Calculated properties

[r²SCAN+rVV10] TiV6Mn2 (100) surface (No. 12), 8.8 Å slab: electron work function = 4.20 eV
[HSE] NiAgCu2 (11-20) surface (No. 166), 7.9 Å slab (remark: doubtful): electron work function = 4.06 eV
[r²SCAN] Mg3Au2Zn4 (010) surface (No. 12), 8.5 Å slab: electron work function = 4.13 eV
[HSE] MgZrZn2, (110) slab, approx. thickness 12 Å, Hf instead of the outermost Mg: electron work function = 4.26 eV
[v2-sregTM] Fr3As (0001) surface (No. 194), 17.0 Å slab (remark: doubtful): electron work function = 1.76 eV
[BEEF-vdW] Ru2CuO6 (100) surface (No. 136), 9.0 Å slab: electron work function = 6.48 eV
[r²SCAN] CrFe3Sb4 (P-3m1), (10-10) surface, 10.2 Å film (remark: doubtful): electron work function = 4.63 eV
[HSE] CaMg5La2 (100) surface (No. 139), 5.0 Å slab (remark: doubtful: the cells may differ in a second way, such as a distortion that only some of them made, so their differences needn't come from the stated change): electron work function = 3.02 eV